## LaGeTaO₆ (space group P312, #149)
r²SCAN results
formation energy from the elements: -2.92 eV per atom

## Sc4Sn3 (space group I-43d)
r2SCAN+rVV10 results
crystal density: 5.38 g/cm³
cohesive energy Ec: 4.65 eV per atom
total density of states (TDOS) at EF: 0.177 per eV per atom

## copper thorium titanium oxide (Cu₂ThTi₂O₇) (space group C2/m, #12), (131̄)-oriented surface
r²SCAN results
ionization potential (IP): 4.94 eV

## titanium aluminum carbide (TiAl₄C₄) (space group P3̄m1, #164)
r²SCAN results
bulk modulus: 188 GPa

## Li₂CuSbS₄(100) slab (space group I4̄2m, #121)
r²SCAN results
surface energy γ: 0.47 J/m2

## iron aluminum silicide (Fe₃AlSi₂) (space group P4/mmm, #123)
r²SCAN results
bulk modulus: 247 GPa

## wurtzite-derived BeSiN₂
r2SCAN+rVV10 results
formation energy from the elements: -1.46 eV per atom

## ZnAlCrO4 (space group Imma)
r2SCAN+U results
crystal density: 5.01 g/cm³

## intermetallic Nb₂W₃Ir (space group P4/mmm, #123)
r²SCAN results
modulus of rigidity (G): 104 GPa
elastic modulus: 278 GPa

## MgV2F12 (space group R-3)
r2SCAN+U+rVV10 results
formation energy from the elements: -3.01 eV per atom

## Li₆MgSiAs₄ (space group I4̄2m, #121)
r²SCAN results
crystal density: 3.03 g/cm³
signed distance to the hull of all other phases (positive above): 15 meV/atom
cohesive energy Ec: 3.00 eV per atom

## LiMg2InF8 (space group P2/c)
HSE results
computed electronic band gap: 7.33 eV